Simulation summary

When In4N3As (Pmm2) is calculated with HSE06 (remark: doubtful: it includes the strain energy of another functional's geometry), the ΔH_f is 0.12 eV per atom. We ran r2SCAN on YRh2Sn (I4/mmm) (+4.5% shear strain between [110] and [001]) and found that its average nearest-neighbour interatomic distance is 2.819 Å, its shortest Sn–neighbor distance in the first coordination shell is 2.815 Å and its distance from Sn to its farthest first-shell neighbor is 3.564 Å. We ran r2SCAN on vanadium (Im-3m) and found that its lattice constant a is 2.986 Å, its theoretical density is 6.356 g/cm3, its average nearest-neighbour interatomic distance is 2.586 Å and its mean separation ⟨d⟩ between vanadium and its 8 closest neighbors is 2.586 Å. Experimentally, it has a = 3.024 Å (298 K, X-ray diffraction) and a density of 5.98 g/cm³ (single crystal, 298 K, X-ray diffraction). We ran HSE06 on Cs2KRhH6 (Fm-3m) and found that its electron effective mass m* is 0.76 m0. We ran LDA on ScHfZnCd (P4mm) and found that its density of states within about 0.2 eV of the Fermi energy is 0.852 states/eV per atom and its average Fermi velocity is 2.364 10⁵ m/s. When Cd4STe3 (P3m1) is calculated with r2SCAN, the lowest optical phonon frequency at Γ (imaginary shown as negative) is 23.86 1/cm. When NaGaSnO4 (I-4) is calculated with HSE06, the computed direct band gap is 4.050 eV and the hole eff. mass (directional harmonic avg.) is 1.309 m0. We ran HSE06 on Ba2GaO4 (I4/mmm) and found that its ΔH_f is -2.08 eV per atom. We ran MS-B86bl on SrNiSn3 (I4mm) and found that its ΔH_f is -0.48 eV per atom. We ran WC on ScTiMn4 (F-43m) ((111) biaxial strain, ε_∥ = -3%, ε_⊥ = 0) and found that its density of states within about 0.2 eV of the Fermi energy is 1.228 states/eV per atom, its spin polarisation in the vicinity of the Fermi level is 22.83 % and its maximum site-projected spin moment is 0.580 μB. When hexagonal InGaO3 (P63/mmc) (+1.6% biaxial strain in the (11-20) plane) is calculated with PET-OMat-S (machine-learned potential), the strain-induced change in total energy is 4.847 meV atom⁻¹ and the mean in-plane stress (negative in compression) is 4.009 GPa. When Li7TaO6 (R3) (ε_[0001] = +1.2%, uniaxial) is calculated with AM05, the computed direct band gap is 4.670 eV.